Simulation summary

Compound & System & Functional & Remark & Result \\
\hline
GeSe with an amorphous structure & reaction Ge-Ge + NH3 → Ge-NH2 + H-Ge of one molecule with one Ge-Ge bond, mean over 3 typical bonds & r²SCAN+rVV10 & barely checked against measurements; a learned potential made the glass; probably about 0.2 eV too low, to judge by coupled cluster on molecules; many such bonds gave no path; at some sites the attacked bond doesn't fully break; at some sites it includes a lasting rearrangement of the glass & ΔE‡ (relative to the separated gas molecule and glass) 2.23 eV \\
unsupported (101) thin film of I41/amd anatase TiO$_2$ with a thickness of 6 metal-atom layers & 2×1 cell, bare, doped with 1 Zn for Ti and 1 O vacancy per 39 Å² cell, dopants in the outermost cation layer & r²SCAN on r²SCAN+rVV10 geometries & not checked against measurements & solution energy (taking up wurtzite ZnO and giving off rutile TiO2) 0.743 eV per Zn; change in E$_{vac}$(dopant side) − E$_{vac}$(far side) due to doping -0.16 eV \\
Pd in place of one Ti atom 0.6 Å below the Si/Ti-terminated C54-TiSi2(131) surface & axes a < b < c & rev-vdW-DF2 & this method missed its lab check on pure metals & substitution energy E$_{sub}$ (Pd on the Ti site, elemental solid reference states) 0.45 eV; segregation energy relative to the equivalent site 4.6 Å below the surface (negative if this site is favored) -0.75 eV \\
Si$_3$H$_8$ adsorbed on a Co/Si-terminated CoSi(100) slab already carrying 1.3 iPr-amd per nm² & 1.56 nm² cell, iPr-amd: N,N'-diisopropylacetamidinate & optB88-vdW//rev-vdW-DF2 & the same calculation in rev-vdW-DF2 missed its lab check on clean surfaces; an adsorbate has partly split; an adsorbed state may be short-lived; it may split as it lands & ΔE$_{ads}$ (negative for stable adsorption) -2.94 eV \\